DFT results

| Compound | Symmetry | System | expt. | Functional | Remark | Result |
|---|---|---|---|---|---|---|
| Ta2WN3 | P-62m | - | - | MACE-MPA-0 (machine-learned potential) | - | cell volume per atom 11.0 Å³/atom |
| Pt3CoGeSi3 | Pm | under 16 GPa | - | optB88-vdW | - | calculated energy gap 0.00 eV |
| CaPbAl4Se8 | P422 | - | - | PET-MAD-S 1.6 (machine-learned potential) | - | bulk modulus B 37 GPa |
| ordered AlAs0.5Sb0.5 | P3m1 | - | - | r2SCAN | - | bulk modulus B 64 GPa |
| SmNdFe17 | R3m | - | - | PBE | - | cell volume per atom 13.8 Å³/atom |
| Y3Ni13B2 | P6/mmm | +1.5% biaxial strain in the (0001) plane, other dimensions held | unstrained Y3Ni13B2 (phase not stated): saturation moment per atom 0.0139 μB (5 K, in 5 T, weak ferromagnetism) | PBE | - | magnetic moment per atom 0.07 μB/atom |
| Ga2AlPAs2 | I-4m2 | -3.6% (100) biaxial strain | - | PBEsol+D3(BJ) | - | CBM effective mass 0.34 m₀ |
| Hf3Ti2N5 | R-3m | -2% uniaxial strain along [0001] | - | PET-OMAD-S (machine-learned potential) | - | cell volume per atom 10.5 Å³/atom |
| K4AgAuP2 | Cm | - | - | PET-MAD-S 1.6 (machine-learned potential) | - | bulk modulus B 25 GPa |
| Y3CdAlS7 | P63 | +1.5% (0001) biaxial strain | - | PET-MAD-S 1.6 (machine-learned potential) | - | strain energy per atom 2.670 meV/atom; direction-averaged in-plane stress σip (positive for tension) 1.302 GPa |
| Si7C | P3m1 | +1.6% strain along [11-20], no Poisson relaxation | - | PW91 | - | N(EF) 0.075 states/eV per atom |
| CoNiSi4 | C2/m | - | - | r2SCAN | doubtful: the average over energy may be far from the value at the Fermi level itself, and can even change the other way | density of states within about 0.4 eV of the Fermi energy 0.166 states/eV per atom |